DFT results

amorphous ZrO2, reaction Zr-O + H2O → Zr-OH + H-O of one molecule with one Zr-O bond, at one 1.99 Å bond picked for a low transition state, with the attacked Zr bonded to 6 O, and the leaving O to 2 Zr at an angle of 119° to the bond, with the molecule beside it, before it reacts by r2SCAN+rVV10 (remark: a learned potential made the glass; other bonds change too) -> r(Zr_attacked–O_leaving) 2.02 Å, r(Zr_attacked–O_molecule) 2.29 Å, interatomic distance between the reacting molecule's O and the migrating H 0.98 Å, internuclear distance r from the migrating H to the leaving-group O 2.23 Å
glassy Zr2Al2O7, reaction Zr-O + H2O → Zr-OH + H-O of one molecule with one Zr-O bond, at one 2.18 Å bond picked for a low transition state, with the attacked Zr bonded to 6 O, and the leaving O to 3 Zr at angles of 104° and 133° to the bond, in the product by r2SCAN+rVV10 (remark: a learned potential made the glass; other bonds change too; the attacked bond doesn't fully break) -> r(Zr_attacked–O_leaving) 2.20 Å, r(Zr_attacked–O_molecule) 2.30 Å, interatomic distance between the reacting molecule's O and the migrating H 3.54 Å, internuclear distance r from the migrating H to the leaving-group O 0.99 Å